Computed values

CeHf₇O₁₆ (P1), wavelength: 248, thickness: 2000, diameter: 80, bias: 5, gap: HSE06, bands: semilocal, electron mobility: 1 by a photodiode's simulation (drift-diffusion from r²SCAN and HSE06, with an input set by hand) (remark: with an input set by hand) → QE (λ = 248 nm) 100 %, saturation current density J_sat 118.5 A/cm²